First-principles data

Q: What does HSE give for W on Ga's site near the interface of amorphous HfO2 on amorphous InGa3Zn2O8 (0.9 Å into the amorphous InGa3Zn2O8 from interface 2, at a site bonded to 4 O) (remark: one site in one model; one charge is only metastable; a charge may be bound only by the small cell)?
A: The transition level above valence band of amorphous InGa3Zn2O8 (0/-1) is 4.20 eV, the transition level below conduction band of amorphous InGa3Zn2O8 (0/-1) is -1.34 eV, the transition level above valence band of amorphous HfO2 (0/-1) is 4.11 eV and the transition level below conduction band of amorphous HfO2 (0/-1) is 1.45 eV.

Q: What does TASK give for interstitial In near the interface of amorphous Al2O3 on amorphous InGa3Zn2O8 (5.7 Å into the amorphous InGa3Zn2O8 from interface 2, bonded to 6 O at charge +3, bonded to 1 In + 3 O at charge +1) (remark: one site in one model; the glass itself may hold the carrier; not converged with the cell's size; the same calculation in HSE06 missed its lab check)?
A: The transition level above valence band of amorphous InGa3Zn2O8 (+3/+1) is 2.36 eV.